## Cr1 Eu2 O6 Ta1 (Fm-3m)
hybrid DFT (HSE06) results
formation energy per atom: -2.95 eV per atom

## LaCuPt2Se4 (P42/mmc)
r2SCAN+rVV10 results
magnetic moment: 0.00 Bohr magnetons per atom